Calculated properties

* monoclinic La2Zr2O7 (No. 12), +3% biaxial strain parallel to (001), zero out-of-plane strain: DFT (r2SCAN) strain energy 24.18 meV per atom, average in-plane normal stress (+ tensile, − compressive) 6.873 GPa
* tetragonal RhAu8 (No. 139), uniaxial [001] strain of -1.5%: PET-OMat-S (machine-learned potential) strain energy 0.272 meV per atom, applied uniaxial stress (σ > 0 for tension) -0.313 GPa
* trigonal NaAgBaFeV2O8 (No. 156), +2% (0001) biaxial strain: PET-OMAD-S (machine-learned potential) strain energy 6.045 meV per atom, average in-plane normal stress (+ tensile, − compressive) 3.747 GPa
* trigonal ZnS (No. 156), -0.8% (11-20) biaxial strain: PET-OMAD-S (machine-learned potential) strain energy 1.048 meV per atom, average in-plane normal stress (+ tensile, − compressive) -1.097 GPa
* pyrochlore Bi2Sn2O7, +1% (110) biaxial strain: PET-OMAD-S (machine-learned potential) strain energy 2.194 meV per atom, average in-plane normal stress (+ tensile, − compressive) 2.560 GPa
* monoclinic BeAs2 (No. 15), +0.8% (001) biaxial strain: MACE-MPA-0 (machine-learned potential) strain energy 0.879 meV per atom, average in-plane normal stress (+ tensile, − compressive) 0.897 GPa
* tetragonal Mn2CoGe (No. 123), -3% (001) biaxial strain: DFT (PBEsol) strain energy 18.76 meV per atom, average in-plane normal stress (+ tensile, − compressive) -8.276 GPa
* monoclinic Ba2SnTe3 (No. 15), -1.5% (001) biaxial strain: DFT (PBEsol) strain energy 3.564 meV per atom, average in-plane normal stress (+ tensile, − compressive) -0.955 GPa
* trigonal Se (P3121), +1.5% shear strain between [0001] and [1-100]: r²SCAN+D3(BJ) (remark: doubtful: it relaxed to a cell whose proportions differ from the given one's by over 8%) strain energy 0.429 meV per atom, shear stress τ 0.335 GPa
* monoclinic Na2LiCa6N3Se3 (No. 12), +3% (100) biaxial strain: DFT (PBEsol) strain energy 13.56 meV per atom, average in-plane normal stress (+ tensile, − compressive) 3.583 GPa
* orthorhombic IrNiPd4 (No. 38), -1.5% (001) biaxial strain: MACE-MPA-0 (machine-learned potential) strain energy 5.775 meV per atom, average in-plane normal stress (+ tensile, − compressive) -4.313 GPa
* hexagonal Y2Co6Al3B (No. 187), uniaxial [0001] strain of -2%: DFT (PBEsol) (remark: doubtful) strain energy 1.863 meV per atom
* cubic Mn4N (No. 221), uniaxial [111] strain of +1.6%: hybrid DFT (HSE06) (remark: doubtful) strain energy 1.804 meV per atom, applied uniaxial stress (σ > 0 for tension) 2.425 GPa
* VP4 (C2/c), +1% biaxial strain in the (100) plane: PET-MAD-S 1.6 (machine-learned potential) strain energy 2.029 meV per atom, average in-plane normal stress (+ tensile, − compressive) 2.068 GPa
* Li2SrNb2O7 (I4/mmm), +1% biaxial strain in the (001) plane, other dimensions held: PET-MAD-S 1.6 (machine-learned potential) strain energy 2.877 meV per atom, average in-plane normal stress (+ tensile, − compressive) 3.837 GPa
* cubic FeTi2S4 (No. 216), +1.5% (111) biaxial strain: PET-OMat-S (machine-learned potential) strain energy 3.114 meV per atom, average in-plane normal stress (+ tensile, − compressive) 1.810 GPa